the aqueous equilibrium [In(C2H3N3)(H2O)5]³⁺ + C2H3N3 ⇌ [In(C2H3N3)2(H2O)4]³⁺ + H2O, ligand, in any protonation state: 1,2,4-triazole by PBE0-D3(BJ)/SMD//B3LYP-D4 with no outer waters (remark: the same calculation in ωB97M-V/SMD missed its lab check; the method's mean absolute error on like measurements is 8.8 log units) => binding constant expressed as log10 K at 25 °C 1.7